{"formula": "wurtzite AlN", "sg": "P63mc", "case": "Ca on Al's site next to Si on Al's site, charge 0, C1 symmetry", "xc": "PBEsol at r2SCAN's lattice", "mean distance from Si to 2 N neighbours (for the defect's Si) [Å]": 1.746}